Q: What does HSE06 on r2SCAN geometries give for an O atom (bonded to 4 Zn; 3.75 Å from the defect) at an O vacancy (charge 0; the missing O was bonded to 1 Ga and 2 Zn; nearest metals Zn at 1.6 Å, Zn at 1.6 Å, Ga at 2.4 Å, Zn at 2.7 Å and Zn at 2.8 Å) in amorphous oxide of Ga and Zn in the atomic ratio 1:5 (remark: such values missed their lab check; a learned potential made the glass)?
A: The ¹⁷O NMR quadrupolar coupling parameter C_Q is 2.29 MHz.

Task: estimate the HSE06 on r2SCAN geometries result for an O atom (bonded to 2 In and 3 Zn at 1.97 to 2.61 Å) in amorphous In-Zn oxide (In:Zn = 5:1) (defect-free, quenched sample 5) (remark: such values missed their lab check; a learned potential made the glass).
Answer: ¹⁷O NMR quadrupolar coupling parameter C_Q 1.31 MHz

Q: What does HSE06 on r2SCAN geometries give for an O atom (bonded to 3 In; 3.96 Å from the defect) at an O vacancy with one H 4.4 Å away (charge -1; as H on metal; the missing O was bonded to 2 In and 2 Zn; the metals nearest to the vacant site are In at 1.8 Å, In at 2.0 Å, Zn at 2.2 Å, Zn at 3.2 Å and In at 3.5 Å) in amorphous oxide of In and Zn in the atomic ratio 2:1 (remark: such values missed their lab check; a learned potential made the glass; the structure isn't a minimum in HSE06; it may ionize in a larger cell; metals trap two of the electrons, and in HSE06 such forms are almost never as stable as charge +1)?
A: The ¹⁷O NMR quadrupolar coupling parameter C_Q is 4.53 MHz.

Q: What does r²SCAN give for an O atom (bonded to 1 In, 1 Ga and 1 Zn; 3.85 Å from the defect) at interstitial H (charge -1; as H on metal; nearest metals In at 1.8 Å, In at 2.2 Å, Zn at 2.8 Å, In at 3.2 Å and Ga at 3.4 Å) in amorphous In-Ga-Zn oxide (In:Ga:Zn = 3:2:1) (remark: such values missed their lab check; a learned potential made the glass; usually not the lowest form at this charge)?
A: The ¹⁷O NMR quadrupolar coupling parameter C_Q is 3.70 MHz and the EFG asymmetry parameter η is 0.74.

Task: estimate the LAK on r2SCAN geometries result for an O atom (bonded to 1 Ga and 3 Zn; 3.08 Å from the defect) at interstitial H (charge -1; as a hydroxyl; nearest metals Ga at 2.5 Å, Ga at 2.5 Å, Ga at 2.5 Å, Zn at 2.6 Å and Ga at 3.2 Å) in amorphous oxide of Ga and Zn in the atomic ratio 5:1 (remark: such values missed their lab check; a learned potential made the glass; metals trap two of the electrons).
Answer: ¹⁷O NMR quadrupolar coupling parameter C_Q -2.40 MHz

Task: estimate the HSE06 on r2SCAN geometries result for an O atom (neighbours Ga at 1.84 Å (which has 4 O), Ga at 1.90 Å (4 O), In at 2.11 Å (5 O); 2.45 Å from the defect) at an O vacancy (charge +2; the missing O was bonded to 2 In and 2 Ga; nearest metals Ga at 2.3 Å, In at 2.4 Å, Ga at 2.4 Å, In at 2.4 Å and Ga at 3.3 Å) in amorphous oxide of In and Ga in the atomic ratio 1:2 (remark: such values missed their lab check; a learned potential made the glass).
Answer: ¹⁷O NMR quadrupolar coupling parameter C_Q 5.38 MHz and EFG asymmetry parameter η 0.76

Task: estimate the LAK on r2SCAN geometries result for an O atom (bonded to 2 In and 1 Ga; 2.88 Å from the defect) at interstitial H (charge +1; as a hydroxyl; nearest metals In at 2.5 Å, In at 2.7 Å, In at 2.9 Å, In at 3.0 Å and In at 3.1 Å) in amorphous oxide of In and Ga in the atomic ratio 3:1 (remark: such values missed their lab check; a learned potential made the glass).
Answer: ¹⁷O NMR quadrupolar coupling parameter C_Q 5.32 MHz

Q: What does HSE06 on r2SCAN geometries give for an O atom (bonded to 2 Ga and 2 Zn; 3.91 Å from the defect) at an O vacancy holding one H (charge -1; as H on metal; the missing O was bonded to 2 In and 2 Ga; nearest metals Ga at 1.8 Å, In at 2.4 Å, Ga at 2.5 Å, In at 3.1 Å and In at 3.3 Å) in amorphous In-Ga-Zn-O (In:Ga:Zn = 2:3:1) (remark: such values missed their lab check; a learned potential made the glass; it may ionize in a larger cell; metals trap two of the electrons, and in HSE06 such forms are almost never as stable as charge +1)?
A: The ¹⁷O NMR quadrupolar coupling parameter C_Q is 3.98 MHz.

Task: estimate the r²SCAN result for an O atom (bonded to 1 In and 2 Ga at 1.85 to 2.14 Å) in amorphous In-Ga-Zn-O (In:Ga:Zn = 1:4:1) (defect-free, quenched sample 7) (remark: such values missed their lab check; a learned potential made the glass).
Answer: ¹⁷O NMR quadrupolar coupling parameter C_Q 5.28 MHz and EFG asymmetry parameter η 0.22

Q: What does r²SCAN give for an O atom (bonded to 1 Ga and 2 Zn; 3.46 Å from the defect) at an O vacancy (charge 0; the missing O was bonded to 1 Ga and 3 Zn; nearest metals Zn at 1.4 Å, Zn at 1.8 Å, Zn at 2.1 Å, Ga at 2.2 Å and Ga at 3.5 Å) in amorphous Ga-Zn oxide (Ga:Zn = 1:1) (remark: such values missed their lab check; a learned potential made the glass)?
A: The ¹⁷O NMR quadrupolar coupling parameter C_Q is 4.33 MHz and the EFG asymmetry parameter η is 0.67.

Task: estimate the r²SCAN result for an O atom (bonded to 4 In at 2.11 to 2.35 Å) in amorphous In-Ga-Zn-O (In:Ga:Zn = 10:1:1) (defect-free, quenched sample 6) (remark: such values missed their lab check; a learned potential made the glass).
Answer: ¹⁷O NMR quadrupolar coupling parameter C_Q 3.32 MHz and EFG asymmetry parameter η 0.33

Q: What does LAK on r2SCAN geometries give for an O atom (bonded to 2 Ga and 2 Zn; 3.94 Å from the defect) at an O vacancy holding one H (charge -1; as H on metal; the missing O was bonded to 3 Ga; nearest metals Ga at 1.5 Å, Ga at 2.0 Å, Zn at 2.7 Å, Ga at 2.8 Å and Zn at 3.4 Å) in amorphous Ga-Zn oxide (Ga:Zn = 2:1) (remark: such values missed their lab check; a learned potential made the glass; metals trap two of the electrons)?
A: The ¹⁷O NMR quadrupolar coupling parameter C_Q is -3.21 MHz.

Q: What does r²SCAN give for an O atom (neighbours Ga at 1.87 Å (which has 4 O), Ga at 1.88 Å (4 O), In at 2.16 Å (5 O); 2.72 Å from the defect) at an O vacancy (charge +2; the missing O was bonded to 2 In and 1 Ga; nearest metals In at 2.2 Å, Ga at 2.8 Å, In at 3.0 Å, Zn at 3.2 Å and Ga at 3.3 Å) in amorphous In-Ga-Zn oxide (In:Ga:Zn = 1:3:2) (remark: such values missed their lab check; a learned potential made the glass)?
A: The ¹⁷O NMR quadrupolar coupling parameter C_Q is 6.62 MHz and the EFG asymmetry parameter η is 0.17.

Q: What does LAK on r2SCAN geometries give for an O atom (bonded to 2 In, 1 Ga and 1 Zn; 3.87 Å from the defect) at interstitial H (charge -1; as H on metal; nearest metals Ga at 1.6 Å, Zn at 2.1 Å, In at 2.8 Å, Zn at 3.0 Å and Zn at 3.2 Å) in amorphous In-Ga-Zn-O (In:Ga:Zn = 1:2:1) (remark: such values missed their lab check; a learned potential made the glass; usually not the lowest form at this charge)?
A: The ¹⁷O NMR quadrupolar coupling parameter C_Q is -0.72 MHz.

Task: estimate the r²SCAN result for an O atom (bonded to 3 In and 1 Zn; 3.08 Å from the defect) at an O vacancy with one H 3.3 Å away (charge -1; as H on metal; the missing O was bonded to 2 In and 2 Zn; the metals nearest to the vacant site are In at 1.6 Å, Zn at 1.8 Å, Zn at 2.0 Å, Zn at 2.3 Å and Zn at 3.6 Å) in amorphous In-Ga-Zn-O (In:Ga:Zn = 5:1:6) (remark: such values missed their lab check; a learned potential made the glass; it may ionize in a larger cell; metals trap two of the electrons, and in HSE06 such forms are almost never as stable as charge +1).
Answer: ¹⁷O NMR quadrupolar coupling parameter C_Q 1.84 MHz and EFG asymmetry parameter η 0.56

Task: estimate the r²SCAN result for an O atom (bonded to 2 In and 1 Ga; 3.99 Å from the defect) at interstitial H (charge +1; as a hydroxyl; nearest metals Ga at 2.5 Å, Ga at 2.5 Å, In at 2.8 Å, In at 2.8 Å and Ga at 3.2 Å) in amorphous InGaZnO4 (remark: such values missed their lab check; a learned potential made the glass; includes a lasting rearrangement of the glass).
Answer: ¹⁷O NMR quadrupolar coupling parameter C_Q 5.28 MHz and EFG asymmetry parameter η 0.36

Task: estimate the LAK on r2SCAN geometries result for an O atom (bonded to 3 In and 1 Zn; 3.01 Å from the defect) at an O vacancy (charge 0; the missing O was bonded to 3 In; nearest metals In at 1.5 Å, In at 2.3 Å, In at 2.8 Å, In at 3.8 Å and In at 3.9 Å) in amorphous In-Ga-Zn-O (In:Ga:Zn = 4:1:1) (remark: such values missed their lab check; a learned potential made the glass; includes a lasting rearrangement of the glass).
Answer: ¹⁷O NMR quadrupolar coupling parameter C_Q 1.76 MHz

Q: What does LAK on r2SCAN geometries give for an O atom (bonded to 4 Zn; 3.19 Å from the defect) at interstitial H (charge +1; as a hydroxyl; nearest metals Ga at 2.4 Å, Zn at 2.6 Å, Zn at 2.6 Å, Ga at 2.8 Å and Zn at 3.1 Å) in amorphous In-Ga-Zn oxide (In:Ga:Zn = 1:3:6) (remark: such values missed their lab check; a learned potential made the glass; the sign means little, as η is near 1)?
A: The ¹⁷O NMR quadrupolar coupling parameter C_Q is -1.78 MHz.

Task: estimate the LAK on r2SCAN geometries result for an O atom (bonded to 2 In and 1 Zn; 2.90 Å from the defect) at interstitial H (charge +1; as a hydroxyl; nearest metals Zn at 2.4 Å, In at 2.7 Å, In at 2.7 Å, In at 2.8 Å and Zn at 2.9 Å) in amorphous In-Ga-Zn oxide (In:Ga:Zn = 2:1:2) (remark: such values missed their lab check; a learned potential made the glass).
Answer: ¹⁷O NMR quadrupolar coupling parameter C_Q 3.66 MHz

Q: What does HSE06 on r2SCAN geometries give for an O atom (bonded to 1 In and 3 Zn; 3.41 Å from the defect) at interstitial H (charge -1; as H on metal; nearest metals Zn at 1.6 Å, Zn at 1.7 Å, In at 3.0 Å, Zn at 3.0 Å and In at 3.1 Å) in amorphous In-Zn oxide (In:Zn = 1:3) (remark: such values missed their lab check; a learned potential made the glass; the structure isn't a minimum in HSE06; usually not the lowest form at this charge)?
A: The ¹⁷O NMR quadrupolar coupling parameter C_Q is 2.16 MHz.

Q: What does r²SCAN give for an O atom (bonded to 3 Ga; 3.67 Å from the defect) at an O vacancy holding one H (charge -1; as H on metal; the missing O was bonded to 3 Ga; nearest metals Ga at 1.5 Å, Ga at 1.8 Å, Ga at 2.2 Å, Ga at 3.3 Å and Ga at 3.4 Å) in amorphous Ga2O3 (remark: such values missed their lab check; a learned potential made the glass; metals trap two of the electrons)?
A: The ¹⁷O NMR quadrupolar coupling parameter C_Q is -5.62 MHz and the EFG asymmetry parameter η is 0.77.

Q: What does r²SCAN give for an O atom (bonded to 3 In at 2.03 to 2.24 Å) in amorphous In2O3 (defect-free, quenched sample 6) (remark: such values missed their lab check; a learned potential made the glass)?
A: The ¹⁷O NMR quadrupolar coupling parameter C_Q is -5.07 MHz and the EFG asymmetry parameter η is 0.78.

Q: What does HSE06 on r2SCAN geometries give for an O atom (bonded to 3 In; 2.92 Å from the defect) at an O vacancy with one H 2.6 Å away (charge -1; as H on metal; the missing O was bonded to 2 In and 1 Ga; the metals nearest to the vacant site are In at 1.4 Å, In at 1.9 Å, Ga at 2.2 Å, In at 3.4 Å and In at 3.4 Å) in amorphous oxide of In and Ga in the atomic ratio 2:1 (remark: such values missed their lab check; a learned potential made the glass; metals trap two of the electrons, and in HSE06 such forms are almost never as stable as charge +1)?
A: The ¹⁷O NMR quadrupolar coupling parameter C_Q is 3.05 MHz.

Task: estimate the HSE06 on r2SCAN geometries result for an O atom (bonded to 1 In and 2 Ga at 1.84 to 2.26 Å) in amorphous oxide of In and Ga in the atomic ratio 1:5 (defect-free, quenched sample 3) (remark: such values missed their lab check; a learned potential made the glass).
Answer: ¹⁷O NMR quadrupolar coupling parameter C_Q 6.28 MHz